| formula | symmetry | system | theory | remark | maximum local spin moment [μ_B] |
|---|---|---|---|---|---|
| Sr$_2$FeNbO$_6$ | P2$_1$/c | - | PBEsol+U | not the ground state | 4.107 |
| Cs$_2$ReFBr$_5$ | I4mm | (100) surface, 14.9 Å film | optPBE-vdW | not the ground state | 2.365 |
| Cs$_2$MnBr$_6$ | - | (111) surface slab, about 12 Å thick (on the ordered crystal's own axes), with Rb for the outermost Cs | DFT-r2SCAN | - | 3.261 |
| HfNbVMoO$_6$ | R3 | - | SCAN+rVV10 | - | 2.294 |